First-principles data

Zr₂CN (No. 51)
functional: PET-OMat-S (machine-learned potential)
atomic volume: 12.6 A^3/atom

Zn₄SeS₃F₄ (No. 1)
functional: r2SCAN+D3(BJ)
computed lowest direct bandgap: 2.260 eV

SnHgS₂ (No. 164)
functional: HSE06
computed lowest direct bandgap: 1.025 eV

Mg₂CdNi₃Zn₂ (No. 71)
functional: SevenNet-0 (machine-learned potential)
formation enthalpy: -0.15 eV per atom

ErPtBi (F-43m), -2% biaxial strain in the (001) plane
functional: WC
remark: doubtful: the run may have ended in a false, metastable or unconverged electronic or spin state
DOS within ~0.2 eV of E_F: 6.001 states/eV per atom
average Fermi velocity: 0.371 10⁵ m/s
spin polarisation near the Fermi level: -94.55 %
max. atomic spin moment m_s: 2.579 Bohr magnetons

Pb₃Hf₂ZrO₉ (No. 156)
functional: MACE-MPA-0 (machine-learned potential)
Voigt–Reuss–Hill shear modulus: 60.37 GPa
Hill Young's modulus E_H: 156.8 GPa
stiffness matrix element C11: 238.1 GPa
stiffness matrix element C12: 97.44 GPa
stiffness matrix element C13: 80.20 GPa
stiffness matrix element C33: 189.0 GPa

InGa₂N₃ (No. 119), ε_[001] = +1.5%, uniaxial
functional: GFN1-xTB (tight binding)
atomic volume: 14.2 A^3/atom

Ba₃TaNbO₈ (No. 160)
functional: PBEsol
remark: doubtful
hole effective mass (harmonic mean over directions): 2.167 m0

Y3Sc2Ga2N7 (I4/mmm)
functional: SevenNet-l3i5 (machine-learned potential)
remark: without LO-TO splitting
highest-frequency Γ mode without LO–TO splitting: 714 cm^-1

Ba₅Ca₃Cd₂ (No. 1)
functional: PBEsol
atomic volume: 43.1 A^3/atom

Be₂Zn₃Se₃Te₂ (No. 160)
functional: PBEsol
lowest Γ-point phonon frequency excluding acoustic modes (imaginary reported as negative): 36.78 cm^-1

LaHTeSe (Pm)
functional: PET-MAD-S 1.6+D3(BJ) (machine-learned potential)
lowest Γ-point phonon frequency excluding acoustic modes (imaginary reported as negative): 46.06 cm^-1

RbK₂I₃ (No. 164)
functional: PBEsol
total (electronic + ionic) dielectric constant: 5.4

GaAl₂BN₄ (No. 82), pressure: 9 GPa
functional: PBEsol on HSE06 bands + spin-orbit coupling
remark: doubtful
c-axis μ_p at 300 K: 80.59 cm²/(V s)

γ-MoC, -2% biaxial strain parallel to (0001)
functional: PET-OMAD-S (machine-learned potential)
lowest Γ-point phonon frequency excluding acoustic modes (imaginary reported as negative): 605.8 cm^-1

Mg2Pd3Ga (P-3m1), on the lattice of Mg2Pd3Sn
functional: LDA
DOS within ~0.2 eV of E_F: 0.419 states/eV per atom

Y3Ru2Au (P4/mmm)
functional: PBEsol
stiffness matrix element C44: 40.62 GPa
Hill-averaged Poisson ratio: 0.327
aggregate compressional wave velocity V_P: 4.326 km s⁻¹
isotropic aggregate V_S: 2.193 km s⁻¹
θ_D from the mean sound velocity: 269.5 K

MgCdHgS₃ (No. 8)
functional: PBEsol
isotropic aggregate V_S: 1.851 km s⁻¹
θ_D from the mean sound velocity: 214.8 K

In2BiSbS6 (Pmn21), -0.75% biaxial strain in the (100) plane
functional: r2SCAN
computed lowest direct bandgap: 1.859 eV

Li₂HgSiSe₄ (No. 121)
functional: HSE06
effective mass of electrons: 0.19 m0

ZrTiN2O (C2/m)
functional: PBEsol
formation enthalpy: -2.12 eV per atom

PbB₂S₄ (No. 97)
functional: r2SCAN
computed E_gap: 2.83 eV

RbK₂LaBr₆ (No. 146)
functional: N12
Voigt–Reuss–Hill shear modulus: 4.28 GPa
Hill Young's modulus E_H: 11.33 GPa
stiffness matrix element C11: 17.53 GPa
stiffness matrix element C12: 9.85 GPa
stiffness matrix element C13: 7.62 GPa

AgLiCdO2 (C2/m), on the lattice of NaLiCdO2
functional: HISS
computed E_gap: 2.00 eV